We ran r²SCAN on the tetragonal Sr2NiWO6(1 0 1) surface and found that its adsorption energy of whole H2O in the try's functional is -0.84 eV.
We ran r²SCAN on the scheelite ZrGeO4(0 0 1) surface and found that its adsorption energy of whole H2O in the try's functional is -1.00 eV.